Simulation summary

Compound	Symmetry	Theory	Shear modulus [GPa]	Young's modulus [GPa]
CoPd	P4/nmm, tetragonal	DFT-r2SCAN	79	208